Within PBE+D3(BJ), ordered Cd0.5Hg0.5Se in R3m is found to have a volume of 29.1 Å³/atom. Within GGA-PBEsol, TiWO5 in I4mm (external pressure of 12 GPa) is found to have a volume of 15.7 Å³/atom.